DFT results

- (101)-oriented alpha-cristobalite SiO2 with 4.9 Q3 Si-OH surface sites per nm², band of the Si-O stretch of OH bonded to Si (mixed with the motion of the slab's own bonds; bend of OH bonded to Si; the 2nd highest in wavenumber of 3 such; 2 modes per cell) at the reacting site after the step O-H* + Si(nPr)(OMe)3 → O-Si(OMe)3* + C3H8, A_cell = 1.6 nm²: r²SCAN+rVV10 (remark: not checked against measurements; the product may have lower forms) infrared band strength per cell for out-of-plane polarisation 130 km/mol